Calculated properties

According to r2SCAN + Landauer transport, the (1 1 12)[1-10] symmetric tilt grain boundary in C11b WSi2 (remark: this method missed its lab check on pure metals' clean boundaries; sensitive to the cell, as the crystal has few channels; may not be converged) has a specific resistance of 13.1 fΩ m², an electron reflection coefficient R (mean) of 65.7 % and a G/A (Landauer) of 0.05029 ×10¹⁵ S/m².
At the PBEsol + Landauer transport level, the N-terminated rock-salt TaN(111) / CsCl-type RuAl(110) junction (listed bottom to top, common cell with 12:8 surface unit cells, peak strain 2.2%, successive crystals' close-packed directions rotated 8°) (remark: the same calculation in r2SCAN missed its lab check on sharp joins of pure metals; an idealized interface; a layer is distorted or partly rebuilt; this functional has a lower form) shows a specific resistance of 8.33 fΩ m², an average electron backscattering probability at the interface for incidence from the lower TaN of 93.4 %, a R̄ (incident from the upper RuAl) of 91.9 % and a G/A (Landauer) of 0.1112 ×10¹⁵ S/m².
At the PBEsol + spin-orbit coupling + Landauer transport level, the [1-210]-tilt symmetric grain boundary on (20-25) in hcp-Hf (remark: the same calculation in r2SCAN missed its lab check; a lower structure may exist) shows a specific resistance of 1.83 fΩ m², an electron reflection coefficient R (mean) of 50.7 % and a G/A (Landauer) of 0.2777 ×10¹⁵ S/m².
According to r2SCAN + Landauer transport, the B20 CoSi(001) / 7 atomic planes of N-terminated rock-salt TaN(111) / B20 CoSi(001) junction (bottom-to-top order, 5:12:5 commensurate interface supercell (surface cells per layer), max. strain 2.7%, layer-to-layer twist of close-packed rows 7°, then 7°) (remark: this method missed its lab check on sharp joins of pure metals; an idealized interface; sensitive to the Fermi level; a layer is distorted or partly rebuilt; sensitive to the cell, as the crystal has few channels) has a specific resistance of 164 fΩ m² and a G/A (Landauer) of 0.005592 ×10¹⁵ S/m².
According to PBEsol + spin-orbit coupling + Landauer transport, the (41-51) twin boundary in WC (remark: the same calculation in r2SCAN missed its lab check on pure metals' clean boundaries) has a specific resistance of 13.4 fΩ m², an electron reflection coefficient R (mean) of 78.6 % and a G/A (Landauer) of 0.05852 ×10¹⁵ S/m².